Simulation summary

PBEsol run on Na2TaO3 [C2/m, monoclinic], Cd_Na (site 2 of 3), 1 in 12 finished: substitution energy = 3.5 eV